| Crystal | Case | Functional | Remark | Result |
|---|---|---|---|---|
| 2×1-reconstructed silicon (001) surface passivated with hydrogen | reaction CH3(g) + H* → CH4(g) (abstraction by a radical) at a surface Ge atom next to Ge, computational cell spanning 2.36 nm^2 | RPBE//r2SCAN+rVV10 | r2SCAN+rVV10 missed its lab check on barriers | activation barrier (from the adsorbed state) -0.07 eV; transition-state energy (relative to the separated reactants) 0.06 eV; reverse barrier (from the adsorbed products) 1.60 eV; overall barrier (largest rise from any state to a later one, desorption included) 0.12 eV |
| otherwise clean Ge(001)-2×1 | reaction I* + H* → HI(g) (recombinative desorption) at the two atoms of one dimer (Ge-I and Ge-H), 2.56 nm² cell | rev-vdW-DF2//r2SCAN+rVV10 | r2SCAN+rVV10 missed its lab check on barriers; a lower path may exist; no saddle was found | activation barrier 1.86 eV |